DFT results

Zr6ON2 (P42/mnm) by DFT (r2SCAN) => density ρ 6.78 g/cc, energy above the convex hull of competing phases 9 meV per atom, cohesive energy (E_coh) 6.75 eV/atom, DOS(EF) 0.37 per eV per atom
Eu3Bi2S4F4 (I4/mmm) by r2SCAN+rVV10 => density ρ 6.83 g/cc, energy above the convex hull of competing phases 16 meV per atom, cohesive energy (E_coh) 4.70 eV/atom, DOS(EF) 1.09 per eV per atom
PtCd2In (P63/mmc) by r2SCAN+rVV10 => density ρ 11.10 g/cc, energy above the convex hull of competing phases 10 meV per atom, cohesive energy (E_coh) 3.22 eV/atom, DOS(EF) 0.24 per eV per atom
Sr16Ni15MnO48 (Cm) by r2SCAN+U => density ρ 5.34 g/cc, energy above the convex hull of competing phases 2 meV per atom